DFT results

formula; space group; theory; lowest ω_opt(Γ) (< 0 if imaginary) [cm^-1]
Na8SeS3; Pm-3m; DFT-PBE; 96.64